germanium (Ge), Ru_i migration, q=0, unpaired electrons: 2
functional: HSE06
migration barrier (in all three dimensions): 0.53 eV